When TiNi4Al (#216) is calculated with DFT (r2SCAN), the average volume per atom is 11.9 Å3/atom.